Hf2TiSe3Te3 (P3m1, trigonal), neutral Se vacancy (site 3 of 3), relative to the pure elements, supercell of 36 atoms
functional: rVV10
formation energy: 3.8 eV

Zr7CN6 (C2/m), neutral N vacancy (site 2 of 3), 42-atom cell
functional: PBEsol
density of states within about 0.4 eV of the Fermi level: 0.312 states/eV per atom

TiCu3Al2(10-10) slab (P63/mmc, hexagonal), 10.6 Å thin film
functional: LDA
remark: doubtful: it includes the strain energy of another functional's geometry
surface energy: 2.1 J/m²

CaY3Zr2N6(100) slab (C2/m, monoclinic), 21.3 Å thin film
functional: MS-PBEl
density of states within about 0.2 eV of the Fermi level: 0.137 states/eV per atom

Sc3InAl2N6 (P-3m1, trigonal), neutral Al on the Sc site (site 2 of 2), relative to the pure elements, supercell of 48 atoms
functional: PET-OMat-S (machine-learned potential)
formation energy: 1.9 eV

Ru3RhAl4(100) slab (I4/mmm, tetragonal), 6.3 Å thin film
functional: PBEsol
work function: 4.8 eV

CaLaPdAu (F-43m), (110) surface, 7.6 Å film
functional: r²SCAN+SOC
surface energy: 0.8 J/m²

NaAlSe2 (I-42d, tetragonal)
functional: HSE06
computed widest gap near the Fermi level: 3.698 eV
computed gap between filled and empty levels: 3.698 eV

MnWN2 (P63/mmc, hexagonal), Mo substituting for W, 1/8 substitution
functional: AM05
density of states within about 0.4 eV of the Fermi level: 0.436 states/eV per atom
spin polarisation near the Fermi level: -5.80 %
net spin moment of the cell: 19.51 μB
largest spin moment on one atom: 2.321 μB

TiNbMoCo(010) slab (Imm2, orthorhombic), 6.4 Å thin film
functional: HSE06
density of states within about 0.2 eV of the Fermi level: 0.985 states/eV per atom

Ba2Pd4GaSb3 (P-4m2, tetragonal), neutral Ba vacancy, relative to the pure elements, supercell of 30 atoms
functional: HSE06
remark: doubtful: it includes the strain energy of another functional's geometry
formation energy: 3.9 eV

AuIn8Bi2 (C2/m)
functional: r2SCAN
remark: doubtful: it includes the strain energy of another functional's geometry
formation energy: 0.0 eV per atom

NiAu4Ag(110) slab (P4/mmm, tetragonal), 8.1 Å thin film
functional: MACE-MPA-0 (machine-learned potential)
surface energy: 1.0 J/m²

TaV2N(010) slab (C2/m, monoclinic), 8.7 Å thin film
functional: LDA
remark: doubtful: it includes the strain energy of another functional's geometry
surface energy: 2.9 J/m²

magnesium telluride (R-3m, rhombohedral), two-dimensional structure, layer count 3
functional: r²SCAN+D3(BJ)
ionization potential: 5.9 eV

Sr6ZrO8 (Fm-3m, cubic)
functional: MACE-MPA-0 (machine-learned potential)
shear modulus (Hill average): 52.29 GPa
Young's modulus (Hill average): 128.5 GPa
elastic constant C11: 147.9 GPa
elastic constant C12: 44.51 GPa
elastic constant C44: 52.66 GPa
Poisson's ratio (Hill average): 0.229

La3NTe3 (C2/m, monoclinic), P substituting for Te (next to 5 La and 1 Te), 5.56% P substitution
functional: revM11
computed widest gap near the Fermi level: 5.772 eV
computed gap between filled and empty levels: 5.772 eV
net spin moment of the cell: 1 μB
largest spin moment on one atom: 0.241 μB

PdAl2 (Fm-3m), Ag substituting for Pd, 1 in 8
functional: HSE06
density of states within about 0.4 eV of the Fermi level: 0.334 states/eV per atom

L12 titanium trialuminide (Pm-3m, cubic), Na substituting for Ti, 1/8 substitution
functional: r²SCAN+SOC
substitution energy: 2.0 eV

LuCuIn (P31m, trigonal)
functional: HSE06
density of states within about 0.4 eV of the Fermi level: 0.309 states/eV per atom

MnSb2 (Pa-3), (111) surface, 7.5 Å film
functional: vdW-DF-cx
net magnetic moment: 1.0 μB per atom

hafnium(IV) selenide (R-3m, rhombohedral)
functional: SCAN+rVV10
volume: 26 Å³ per atom

Ag2GaAl6(100) slab (C2/m, monoclinic), 4.2 Å thin film
functional: PBEsol
work function: 4.4 eV

FrCuCl3 (C2/c), O substituting for Cl (5-fold site), 1 in 18
functional: r2SCAN
lattice constant a: 7.404 Å
lattice constant b: 12.65 Å
lattice constant c: 6.120 Å
mean distance from the doped site to its nearest neighbour: 1.820 Å
change in volume per atom: -0.512 %